## CdCoNi₂ (P4/mmm, no. 123)
PBEsol+DMFT results
max. long-lived d moment (PM state): 1.367 Bohr magnetons
maximum equal-time d-shell moment: 1.769 Bohr magnetons
quasi-particle mass in units of the bare band mass: 3.633

## AuFeSb₄ (P2/m, no. 10), biaxial ε∥ = -3%, (001) plane
PBEsol+DMFT results
max. long-lived d moment (PM state): 0.322 Bohr magnetons
maximum equal-time d-shell moment: 1.640 Bohr magnetons
quasi-particle mass in units of the bare band mass: 1.265

## 1T-NbS2 (P-3m1)
PBEsol+DMFT results
max. long-lived d moment (PM state): 0.168 Bohr magnetons
maximum equal-time d-shell moment: 1.675 Bohr magnetons
quasi-particle mass in units of the bare band mass: 1.116

## Sn2TiSe5S (Cm)
PBEsol+DMFT results
max. long-lived d moment (PM state): 0.000 Bohr magnetons
maximum equal-time d-shell moment: 1.422 Bohr magnetons

## FeMn₂Ni₃ (P4/mmm, no. 123)
PBEsol+DMFT results
max. long-lived d moment (PM state): 2.304 Bohr magnetons
maximum equal-time d-shell moment: 2.866 Bohr magnetons

## cubic O₃SrV
PBEsol+DMFT results
max. long-lived d moment (PM state): 0.400 Bohr magnetons
maximum equal-time d-shell moment: 1.577 Bohr magnetons
quasi-particle mass in units of the bare band mass: 1.640

## Co₃Ni₂PdPt₂ (Pmmm, no. 47)
PBEsol+DMFT results
max. long-lived d moment (PM state): 1.558 Bohr magnetons
maximum equal-time d-shell moment: 1.883 Bohr magnetons
quasi-particle mass in units of the bare band mass: 3.715

## Si₆TaV₂ (C222, no. 21), biaxial ε∥ = +1.5%, (001) plane
PBEsol+DMFT results
max. long-lived d moment (PM state): 0.205 Bohr magnetons
maximum equal-time d-shell moment: 1.845 Bohr magnetons
quasi-particle mass in units of the bare band mass: 1.169